Computed values

Task: estimate the PET-OMat-S (machine-learned potential) result for the (001) surface of Pt4In [Imma] (film thickness 6.9 Å).
Answer: surface energy σ 1.4 J/m2